F-43m GaP(110) on R-3c AlF3(10-14) | r²SCAN+rVV10 | work of separation 0.676 J m⁻² | shortest distance across the interface 2.03 Å | interfacial dipole -1.49 eV
I41/amd Mo2N(001) on I41/amd Mg2NF(001), fit 2 | r²SCAN+rVV10 (remark: this method failed a lab check: work of separation) | work of separation 1.01 J m⁻²
CoPt(101) [P4/mmm] on BeO(10-10) [P6_3mc] | r²SCAN+rVV10 (remark: this method failed a lab check: work of separation) | work of separation 1.79 J m⁻²
C2/m CuNbO3(021) on P41212 TeO2(100), fit 2 | r²SCAN+rVV10 | work of separation 0.803 J m⁻² | shortest distance across the interface 1.95 Å | interfacial dipole 1.34 eV
FePt(001) [P4/mmm] on InGaP2(112) [P-4m2] [zincblende (110)] | r²SCAN+rVV10 (remark: this method failed a lab check: work of separation) | work of separation 2.62 J m⁻²
WB2(0001) [P6_3/mmc] on CaMg2Bi2(0001) [P-3m1] | r²SCAN+rVV10 (remark: this method failed a lab check: work of separation) | work of separation 2.05 J m⁻²
MoP(0001) [P-6m2] on Tb(0001) [P6_3/mmc] | r²SCAN+rVV10 | work of separation 3.98 J m⁻² | shortest distance across the interface 2.67 Å | contact potential 2.50 eV
GeF2(100) [P2_12_12_1] on ZrO2(100) [Pca2_1] | r²SCAN+rVV10 | work of separation 0.910 J m⁻² | shortest distance across the interface 1.89 Å | interfacial dipole 0.128 eV
Pd20Te7(01-12) [R-3] on FeSi2(110) [Cmce] | r²SCAN+rVV10 (remark: this method failed a lab check: work of separation) | work of separation 3.01 J m⁻²
Sn(100) [I4_1/amd] on Zr2InN(0001) [P6_3/mmc], coincidence cell 2 | r²SCAN+rVV10 | work of separation 3.56 J m⁻² | shortest distance across the interface 3.04 Å | contact potential -0.353 eV
BaCu2S2(101) [Pnma] on Si(111) [Fd-3m] | r²SCAN+rVV10 | work of separation 2.15 J m⁻² | shortest distance across the interface 2.23 Å | interfacial dipole -0.745 eV
P6/mmm SrAg5(10-10) on I41/a BaMoO4(101) | r²SCAN+rVV10 (remark: this method failed a lab check: work of separation) | work of separation 0.567 J m⁻²